Computed values

tetragonal Bi1 Ga1 Pt2 Zr2 (110) (I4̄2d), film thickness 6.7 Å by PBEsol -> surface energy per unit area 1.72 J/m²